compound, space group, system, theory, remark, result
intermetallic Co3Ni, I4/mmm, -, HSE, doubtful: it includes the strain energy of another functional's geometry, formation enthalpy -0.11 eV/atom
fcc nickel, -, "substitutional Cr atom, on 1 of 27 sublattice sites", GGA-PBEsol, doubtful, electronic density of states near the Fermi level (within about 0.4 eV) 1.548 states/eV per atom; spin polarization near E_F -50.67 %; total spin moment per cell 12.3 Bohr magnetons; largest atomic spin magnetic moment 0.899 Bohr magnetons